| crystal | symmetry | theory | calculated band gap with spin-orbit coupling [eV] |
|---|---|---|---|
| Cr2F12KTl3V2 | P-4m2 | HSE06 | 2.11 |